First-principles data

Calculations on ordered Zr0.75Ti0.25S2 (space group R-3m) with SCAN (remark: doubtful: it includes the strain energy of another functional's geometry) yield an energy of mixing from TiS2 and ZrS2 in the Fd-3m structure of 9.972 meV/atom.

With DFT-HSE06, we obtain for ordered Zr0.25Ti0.75S2 (space group R-3m) (remark: doubtful: the cell and its end members may not have kept one structure) an energy of mixing from TiS2 and ZrS2 in the Fd-3m structure of 9.051 meV/atom.

With SCAN, we obtain for ordered Zr0.5Ti0.5S2 (space group Imma) (remark: doubtful: it includes the strain energy of another functional's geometry) an energy of mixing from TiS2 and ZrS2 in the Fd-3m structure of 14.44 meV/atom.